| Compound | Symmetry | Theory | Result |
|---|---|---|---|
| Zn2Pd3O8 | C2/m | r2SCAN | elastic stiffness C46 -18.8 GPa |
| BaAgP₃O₉ | P2₁2₁2₁ | r2SCAN | elastic stiffness C11 46.7 GPa; elastic stiffness C12 33.7 GPa; elastic stiffness C13 30.7 GPa; elastic stiffness C22 66.4 GPa; elastic stiffness C23 26.3 GPa; elastic stiffness C33 75.7 GPa |
| LaCuInGa2 | Imm2 | r2SCAN | elastic stiffness C11 140 GPa; elastic stiffness C12 39.3 GPa; elastic stiffness C13 61.3 GPa; elastic stiffness C22 119 GPa; elastic stiffness C23 72.0 GPa; elastic stiffness C33 120 GPa |
| AgAuGa₂Te₄ | I4̄ | r2SCAN+rVV10 | elastic stiffness C16 -0.5 GPa |